Crystal	Case	Functional	Remark	Result
the reaction CH3C(O)2CHC(CH3)O* → CH3C(CH)O* + CH3C(O)O* on Co(0001)	-	harmonic transition-state theory on optB88-vdW//rev-vdW-DF2	the same calculation in rev-vdW-DF2 missed its lab check on barriers	base-10 logarithm of the forward reaction rate constant in s⁻¹ at 200 °C 9.4; base-10 logarithm of the forward reaction rate constant in s⁻¹ at 300 °C 10.1; base-10 logarithm of the forward reaction rate constant in s⁻¹ at 400 °C 10.6; log10 kb (s⁻¹ per site, unit coverages) at 300 °C 1.6
the reaction Si2H6* → SiH3SiH2* + H* on Ni-terminated δ-Ni2Si(100) (axes b < a < c)	-	harmonic transition-state theory on rev-vdW-DF2	this method missed its lab check on barriers; it probably has a faster way to split	base-10 logarithm of the forward reaction rate constant in s⁻¹ at 200 °C 13.0; base-10 logarithm of the forward reaction rate constant in s⁻¹ at 300 °C 13.1; base-10 logarithm of the forward reaction rate constant in s⁻¹ at 400 °C 13.1; log10 of the reactive uptake coefficient per gas-surface collision at T = 300 °C 0.0
reaction Ru(cymene)* → Ru(cyclo[C(CH(CH2)(CH3))CHCHC(CH3)CHCH])* + H* on Ru(10-15)	cymene: p-cymene	harmonic transition-state theory on rev-vdW-DF2	this method missed its lab check on barriers	base-10 logarithm of the forward reaction rate constant in s⁻¹ at 200 °C 9.9; base-10 logarithm of the forward reaction rate constant in s⁻¹ at 300 °C 10.4; base-10 logarithm of the forward reaction rate constant in s⁻¹ at 400 °C 10.9; log10 kb (s⁻¹ per site, unit coverages) at 300 °C 6.3
HCO* dissociation to CH* + O* at the (110) surface of tungsten	-	harmonic transition-state theory on rev-vdW-DF2	this method missed its lab check on barriers	base-10 logarithm of the forward reaction rate constant in s⁻¹ at 200 °C 11.6; base-10 logarithm of the forward reaction rate constant in s⁻¹ at 300 °C 11.9; base-10 logarithm of the forward reaction rate constant in s⁻¹ at 400 °C 12.1; log10 kb (s⁻¹ per site, unit coverages) at 300 °C -5.9
surface reaction CH2CHO(ads) + O(ads) → CH2CO(ads) + OH(ads) on Mo(110)	-	harmonic transition-state theory on RPBE//rev-vdW-DF2	-	lg(kf/s⁻¹) at 200 °C, site-normalised, unit coverages -3.2; lg(kf/s⁻¹) at 300 °C, site-normalised, unit coverages -0.3; lg(kf/s⁻¹) at 400 °C, site-normalised, unit coverages 1.7; log10 kb (s⁻¹ per site, unit coverages) at 300 °C 6.6
Si3H8(ads) → SiH3SiH2SiH2(ads) + H(ads) on NiSi(111) with mixed Ni/Si termination	-	harmonic transition-state theory on optB88-vdW//rev-vdW-DF2	the same calculation in rev-vdW-DF2 missed its lab check on barriers	base-10 logarithm of the forward reaction rate constant in s⁻¹ at 200 °C 10.6; base-10 logarithm of the forward reaction rate constant in s⁻¹ at 300 °C 10.8; base-10 logarithm of the forward reaction rate constant in s⁻¹ at 400 °C 10.9; log10 kb (s⁻¹ per site, unit coverages) at 300 °C 2.2; log10 of the reactive uptake coefficient per gas-surface collision at T = 300 °C -0.4
CH3NCH2_ad → CH3NCH_ad + H_ad on RhSi(011) (MnP-type, Si-terminated, axes b < a < c)	-	harmonic transition-state theory on rev-vdW-DF2	this method missed its lab check on barriers	base-10 logarithm of the forward reaction rate constant in s⁻¹ at 200 °C 7.1; base-10 logarithm of the forward reaction rate constant in s⁻¹ at 300 °C 8.0; base-10 logarithm of the forward reaction rate constant in s⁻¹ at 400 °C 8.6; log10 kb (s⁻¹ per site, unit coverages) at 300 °C 7.4; log10 of the reactive uptake coefficient per gas-surface collision at T = 300 °C 0.0
CH3CHCHC* dissociation to CH3CCHC* + H* at the (111) surface of nickel	-	harmonic transition-state theory on optB88-vdW//rev-vdW-DF2	the same calculation in rev-vdW-DF2 missed its lab check on barriers	base-10 logarithm of the forward reaction rate constant in s⁻¹ at 200 °C 7.7; base-10 logarithm of the forward reaction rate constant in s⁻¹ at 300 °C 8.7; base-10 logarithm of the forward reaction rate constant in s⁻¹ at 400 °C 9.5; log10 kb (s⁻¹ per site, unit coverages) at 300 °C 8.5
β-Mo2N(001) surface reaction MoNCl2(ad) + H(ad) → MoNCl(ad) + HCl(ad) (Mo/N termination)	-	harmonic transition-state theory on r²SCAN+rVV10//rev-vdW-DF2	the same calculation in rev-vdW-DF2 missed its lab check on barriers; probably too high; no saddle, and the path may rise further	lg(kf/s⁻¹) at 200 °C, site-normalised, unit coverages -11.8; lg(kf/s⁻¹) at 300 °C, site-normalised, unit coverages -7.1; lg(kf/s⁻¹) at 400 °C, site-normalised, unit coverages -3.8; log10 kb (s⁻¹ per site, unit coverages) at 300 °C 8.1
the reaction Rh(acac)* → Rh(CH3C(O)CHC(CH2)O)* + H* on Rh(111)	acac: acetylacetonate	harmonic transition-state theory on r²SCAN+rVV10//rev-vdW-DF2	the same calculation in rev-vdW-DF2 missed its lab check on barriers; the slab's lower magnetic state isn't used	base-10 logarithm of the forward reaction rate constant in s⁻¹ at 200 °C 10.5; base-10 logarithm of the forward reaction rate constant in s⁻¹ at 300 °C 10.8; base-10 logarithm of the forward reaction rate constant in s⁻¹ at 400 °C 11.0; log10 kb (s⁻¹ per site, unit coverages) at 300 °C 4.5
the reaction NO* → N* + O* on Si-terminated tetragonal MoSi2(112)	-	harmonic transition-state theory on optB88-vdW//rev-vdW-DF2	the same calculation in rev-vdW-DF2 missed its lab check on barriers; the surface itself rearranges	base-10 logarithm of the forward reaction rate constant in s⁻¹ at 200 °C 12.1; base-10 logarithm of the forward reaction rate constant in s⁻¹ at 300 °C 12.3; base-10 logarithm of the forward reaction rate constant in s⁻¹ at 400 °C 12.5; log10 kb (s⁻¹ per site, unit coverages) at 300 °C -11.7
reaction of adsorbed NH3 with adsorbed O to form adsorbed NH2 and adsorbed OH on the Al-terminated (110) facet of Al3Ta	-	harmonic transition-state theory on r²SCAN+rVV10//rev-vdW-DF2	the same calculation in rev-vdW-DF2 missed its lab check on barriers	lg(kf/s⁻¹) at 200 °C, site-normalised, unit coverages 6.5; lg(kf/s⁻¹) at 300 °C, site-normalised, unit coverages 7.4; lg(kf/s⁻¹) at 400 °C, site-normalised, unit coverages 8.0; log10 kb (s⁻¹ per site, unit coverages) at 300 °C 6.1
dissociation of Ni(cyclo[CCHCHCHCH])(NO)* into Ni(NO)* and cyclo[CCHCHCHCH]* on the Si-terminated NiSi2(111) surface	-	harmonic transition-state theory on optB88-vdW//rev-vdW-DF2	the same calculation in rev-vdW-DF2 missed its lab check on barriers	base-10 logarithm of the forward reaction rate constant in s⁻¹ at 200 °C -0.2; base-10 logarithm of the forward reaction rate constant in s⁻¹ at 300 °C 2.6; base-10 logarithm of the forward reaction rate constant in s⁻¹ at 400 °C 4.6; log10 kb (s⁻¹ per site, unit coverages) at 300 °C 6.0
surface reaction Ir(CH2CHCH2)3(ads) + O(ads) → Ir(CH2CHCH2)2(CH2CHCH)(ads) + OH(ads) on Ir(211)	-	harmonic transition-state theory on r²SCAN+rVV10//rev-vdW-DF2	the same calculation in rev-vdW-DF2 missed its lab check on barriers	lg(kf/s⁻¹) at 200 °C, site-normalised, unit coverages -9.7; lg(kf/s⁻¹) at 300 °C, site-normalised, unit coverages -5.9; lg(kf/s⁻¹) at 400 °C, site-normalised, unit coverages -3.2; log10 kb (s⁻¹ per site, unit coverages) at 300 °C -10.6
the reaction BN* → B* + N* on Al/Ni-terminated NiAl(110)	-	harmonic transition-state theory on RPBE//rev-vdW-DF2	-	base-10 logarithm of the forward reaction rate constant in s⁻¹ at 200 °C -6.5; base-10 logarithm of the forward reaction rate constant in s⁻¹ at 300 °C -3.0; base-10 logarithm of the forward reaction rate constant in s⁻¹ at 400 °C -0.6; log10 kb (s⁻¹ per site, unit coverages) at 300 °C 4.1
the reaction Al(N(CH3)2)2(Cp)* → Al(N(CH3)2)(Cp)* + N(CH3)2* on Al/Rh-terminated RhAl(110)	-	harmonic transition-state theory on RPBE//rev-vdW-DF2	-	base-10 logarithm of the forward reaction rate constant in s⁻¹ at 200 °C 12.0; base-10 logarithm of the forward reaction rate constant in s⁻¹ at 300 °C 12.5; base-10 logarithm of the forward reaction rate constant in s⁻¹ at 400 °C 12.9; log10 kb (s⁻¹ per site, unit coverages) at 300 °C 5.1; log10 of the reactive uptake coefficient per gas-surface collision at T = 300 °C -7.4
decomposition of SiN(CH3)2* into N(CH3)2* and Si* over Co/Si-terminated CoSi(100)	-	harmonic transition-state theory on rev-vdW-DF2	this method missed its lab check on barriers; no saddle was found on the path	base-10 logarithm of the forward reaction rate constant in s⁻¹ at 200 °C 11.2; base-10 logarithm of the forward reaction rate constant in s⁻¹ at 300 °C 11.8; base-10 logarithm of the forward reaction rate constant in s⁻¹ at 400 °C 12.2; log10 kb (s⁻¹ per site, unit coverages) at 300 °C 9.7
the reaction cyclo[CH2CH2CHCHCH]* → CpH* + H* on Si-terminated C49-TiSi2(021) (axes a < c < b)	-	harmonic transition-state theory on RPBE//rev-vdW-DF2	-	base-10 logarithm of the forward reaction rate constant in s⁻¹ at 200 °C 4.5; base-10 logarithm of the forward reaction rate constant in s⁻¹ at 300 °C 6.0; base-10 logarithm of the forward reaction rate constant in s⁻¹ at 400 °C 7.1; log10 kb (s⁻¹ per site, unit coverages) at 300 °C 7.0
surface reaction RuCl2(CO)3(ads) + AlCl3(ads) → RuCl(CO)3(ads) + AlCl4(ads) on Al-terminated RuAl(100)	-	harmonic transition-state theory on rev-vdW-DF2	this method missed its lab check on barriers; only an estimate, as no saddle converged	lg(kf/s⁻¹) at 200 °C, site-normalised, unit coverages 10.1; lg(kf/s⁻¹) at 300 °C, site-normalised, unit coverages 10.4; lg(kf/s⁻¹) at 400 °C, site-normalised, unit coverages 10.7; log10 kb (s⁻¹ per site, unit coverages) at 300 °C 4.7
reaction Zn(C2H5)(dmap)* → Zn(dmap)* + C2H5* on Cu(111)	dmap: 1-dimethylamino-2-propoxide	harmonic transition-state theory on RPBE//rev-vdW-DF2	the reactant is unbound in this method, so this means little	base-10 logarithm of the forward reaction rate constant in s⁻¹ at 200 °C 5.7; base-10 logarithm of the forward reaction rate constant in s⁻¹ at 300 °C 6.8; base-10 logarithm of the forward reaction rate constant in s⁻¹ at 400 °C 7.6
reaction Al(Me-amd)I* → Al(Me-amd)* + I* on Al-terminated θ-CuAl2(001)	Me-amd: N,N'-dimethylacetamidinate	harmonic transition-state theory on r²SCAN+rVV10//rev-vdW-DF2	the same calculation in rev-vdW-DF2 missed its lab check on barriers	base-10 logarithm of the forward reaction rate constant in s⁻¹ at 200 °C 8.1; base-10 logarithm of the forward reaction rate constant in s⁻¹ at 300 °C 9.0; base-10 logarithm of the forward reaction rate constant in s⁻¹ at 400 °C 9.6; log10 kb (s⁻¹ per site, unit coverages) at 300 °C 10.4
loss of one Cl ligand from Al(CH3CH(CH3)O)Cl2* to form Al(CH3CH(CH3)O)Cl* + Cl* on γ-TiAl(110) (Al-terminated)	-	harmonic transition-state theory on optB88-vdW//rev-vdW-DF2	the same calculation in rev-vdW-DF2 missed its lab check on barriers	base-10 logarithm of the forward reaction rate constant in s⁻¹ at 200 °C 9.8; base-10 logarithm of the forward reaction rate constant in s⁻¹ at 300 °C 10.3; base-10 logarithm of the forward reaction rate constant in s⁻¹ at 400 °C 10.7; log10 kb (s⁻¹ per site, unit coverages) at 300 °C 12.5; log10 of the reactive uptake coefficient per gas-surface collision at T = 300 °C 0.0
the reaction Hf(NH2)I2* → Hf(NH)I2* + H* on Hf/N-terminated HfN(100)	-	harmonic transition-state theory on RPBE//rev-vdW-DF2	the program warned about an electronic state; the barrier may be too low, as DFT didn't follow the whole path	base-10 logarithm of the forward reaction rate constant in s⁻¹ at 200 °C 7.3; base-10 logarithm of the forward reaction rate constant in s⁻¹ at 300 °C 8.3; base-10 logarithm of the forward reaction rate constant in s⁻¹ at 400 °C 9.0; log10 kb (s⁻¹ per site, unit coverages) at 300 °C 2.6